Computed values

YCoGa5 [P4/mmm, No. 123], neutral missing yttrium atom, cell size N_atoms = 28 / DFT-PBE / density of states within about 0.4 eV of the Fermi level 0.379 states/eV per atom
Si2CGe [Cm, No. 8], neutral silicon-on-carbon antisite defect (site 3 of 3), cell size N_atoms = 24 / DFT-PBEsol / density of states within about 0.4 eV of the Fermi level 0.135 states/eV per atom
In5P3Bi2 [I-4m2, No. 119] / rVV10 (remark: doubtful) / density of states within about 0.4 eV of the Fermi level 0.110 states/eV per atom
ordered GaSb0.75As0.25 [P-43m, No. 215] / DFT-PBE / density of states within about 0.4 eV of the Fermi level 0.045 states/eV per atom / energy of mixing from GaAs and GaSb in the F-43m structure 21.41 meV/atom
ordered Hf1.5Zr1.5N2 [Cm, No. 8] / DFT-PBEsol / density of states within about 0.4 eV of the Fermi level 0.585 states/eV per atom
SnCoO2 [R-3m, No. 166] / DFT (r2SCAN) / density of states within about 0.4 eV of the Fermi level 0.183 states/eV per atom
Ru4GeP [P4mm] / revTPSS / density of states within about 0.4 eV of the Fermi level 0.935 states/eV per atom
SiGe2C2 [Cm, No. 8] / DFT-PBE / density of states within about 0.4 eV of the Fermi level 0.121 states/eV per atom
δ-AuSn [P63/mmc], neutral Sn vacancy, 32-atom cell / DFT-PBEsol (remark: doubtful) / density of states within about 0.4 eV of the Fermi level 0.368 states/eV per atom
Ag5CdSn2 [Pmm2, No. 25], mercury incorporated on the cadmium sublattice, 1 in every 4 substituted / r2SCAN+D3(BJ) / density of states within about 0.4 eV of the Fermi level 0.260 states/eV per atom
Al3Ni2 [R-3m, No. 166], palladium incorporated on the nickel sublattice, 7.14% Pd substitution / DFT-PBE / density of states within about 0.4 eV of the Fermi level 0.694 states/eV per atom
K2TiWO6 [Amm2] / DFT-PBEsol (remark: doubtful: the average over energy may be far from the value at the Fermi level itself, and can even change the other way) / density of states within about 0.4 eV of the Fermi level 0.043 states/eV per atom
SnPtSSe3 [P3m1, No. 156], neutral missing sulfur atom, cell size N_atoms = 24 / vdW-DF-cx / density of states within about 0.4 eV of the Fermi level 0.196 states/eV per atom
HfTiV2O8 [P1, No. 1] / DFT-PBEsol / density of states within about 0.4 eV of the Fermi level 0.341 states/eV per atom / spin polarisation near the Fermi level 89.30 % / largest spin moment on one atom 0.744 μB / energy of mixing from TiVO4 and HfVO4 in the Pc structure -1.363 meV/atom
Ti4CN3 [Cmmm], neutral C-on-N antisite (site 1 of 2), 32-atom cell / DFT-PBEsol / density of states within about 0.4 eV of the Fermi level 0.343 states/eV per atom
Ni6In2BiSb [P2, No. 3] / DFT (r2SCAN) / density of states within about 0.4 eV of the Fermi level 0.547 states/eV per atom